Ta3B4 (Immm), Fe substituting for Ta (7-fold site), 1 in 15 / HSE06 / N(E) within ~0.4 eV of E$_F$ 0.208 states/eV per atom / spin polarization around the Fermi energy -12.20 % / net μ$_{spin}$ per cell 3.569 Bohr magnetons / max. atomic spin moment m$_s$ 3.242 Bohr magnetons